{"formula": "Mn₂Ir", "sg": "Pnma", "xc": "r²SCAN", "energy gain of noncollinear order over the lowest collinear state [meV per magnetic atom]": 21.2, "stabilisation energy of non-collinear magnetic order at fixed crystal structure [meV per magnetic atom]": 16.4, "stabilisation energy of non-coplanar magnetic order with respect to the lowest-energy planar or collinear order [meV per magnetic atom]": 0.0, "stabilisation energy of the lowest-energy order found (collinear or non-collinear) with respect to the candidate's own magnetic order [meV per magnetic atom]": 21.2, "angle between the nearest non-collinear spins [°]": 125, "net magnetic moment per magnetic atom with unconstrained spin directions [μB]": 0.00}